Pt₄AgBi (space group F4̄3m) | r2SCAN | D_calc 16.7 g/cc
Cs₂K₃CuAs₂ (space group P6₃/mmc) | r2SCAN+rVV10 | electron effective mass for density of states calculations 0.30 mₑ | conduction band effective density of states Nc at room temperature 4.2e+18 per cm³ | energy difference between the first and second conduction bands 0.43 eV | hole mass 1.6 mₑ | hole density-of-states effective mass 3.8 mₑ | effective DOS Nv (T = 300 K) 1.8e+20 per cm³
La₆SiAs₂S₃ (space group C2/m) | r2SCAN+rVV10 | abs. cross section per particle volume (small sphere in water, 400–700 nm) 12 μm²/μm³ | abs. cross section per particle volume (small sphere in water, 700–1350 nm) 14 μm²/μm³
Ca₂Au₅Ga₃ (space group Cmc2₁) | r2SCAN | atomic volume 19.7 Å³ per atom